{"compound": "Sr2CaF6(0001) surface", "space_group": "P3112", "method": "r2SCAN+rVV10", "ionisation energy [eV]": 8.2}
{"compound": "KNa11BiNb3O16(010) surface", "space_group": "Cm", "method": "r2SCAN", "ionisation energy [eV]": 4.4}
{"compound": "RbTiO3(001) surface", "space_group": "P-1", "method": "r2SCAN", "ionisation energy [eV]": 4.4}
{"compound": "4H-GaAs(11-20) surface", "method": "LDA", "ionisation energy [eV]": 5.2, "experimental value": "GaAs (F-43m): ionisation energy = 5.4 eV"}
{"compound": "CsAlGeO4(100) surface", "space_group": "Pna21", "method": "r2SCAN", "ionisation energy [eV]": 5.7}
{"compound": "CuTcO4(110) surface", "space_group": "P-43m", "method": "r2SCAN+U+rVV10", "ionisation energy [eV]": 7.3}
{"compound": "Tc3Sb3As4", "space_group": "Im-3m", "system": "(211) surface", "method": "r2SCAN+rVV10", "ionisation energy [eV]": 4.7}
{"compound": "CsCuMoS4", "space_group": "I-4", "system": "(100) surface", "method": "r2SCAN", "ionisation energy [eV]": 5.6}
{"compound": "BeB4ON4(11-20) surface", "space_group": "R3m", "method": "r2SCAN", "ionisation energy [eV]": 5.8}
{"compound": "HfTiO4", "space_group": "P2/c", "system": "(111) surface", "method": "r2SCAN+U", "ionisation energy [eV]": 7.4}
{"compound": "As2Se2S(100) surface", "space_group": "C2/m", "method": "r2SCAN+rVV10", "ionisation energy [eV]": 5.4}
{"compound": "Al4SiO8(20-1) surface", "space_group": "C2/m", "method": "r2SCAN", "ionisation energy [eV]": 8.5}
{"compound": "Mg4Si7O18", "space_group": "Cccm", "system": "(110) surface", "method": "r2SCAN", "ionisation energy [eV]": 6.1}
{"compound": "Mg3Ga3N5(0001) surface", "space_group": "R-3m", "method": "r2SCAN", "ionisation energy [eV]": 3.6}
{"compound": "PbSeO4(100) surface", "space_group": "I41/amd", "method": "r2SCAN+rVV10", "ionisation energy [eV]": 7.7}
{"compound": "Y2Si2O7(001) surface", "space_group": "P41212", "method": "r2SCAN", "ionisation energy [eV]": 5.8}
{"compound": "Li2BaMg2GeTe2(10-14) surface", "space_group": "R-3m", "method": "r2SCAN+rVV10", "ionisation energy [eV]": 3.4}
{"compound": "Sr5Sn2P6", "space_group": "Pbam", "system": "(100) surface", "method": "r2SCAN", "ionisation energy [eV]": 2.9}
{"compound": "Sm(HSeO3)(SeO3)·2H2O(001) surface", "space_group": "P212121", "method": "r2SCAN+rVV10", "remark": "4f levels left out", "ionisation energy [eV]": 6.4}
{"compound": "LiHf2N3(0001) surface", "space_group": "P-3m1", "method": "r2SCAN", "ionisation energy [eV]": 3.4}
{"compound": "YInSe2(0001) surface", "space_group": "R-3m", "method": "r2SCAN+rVV10", "ionisation energy [eV]": 4.5}
{"compound": "In2Ga13RhO24(110) surface", "space_group": "P-1", "method": "r2SCAN", "ionisation energy [eV]": 5.8}
{"compound": "Zn2OH(OH)", "space_group": "Pmn21", "system": "(010) surface", "method": "r2SCAN", "ionisation energy [eV]": 5.2}
{"compound": "Ba2YF7", "space_group": "C2/c", "system": "(11-1) surface", "method": "r2SCAN", "ionisation energy [eV]": 7.5}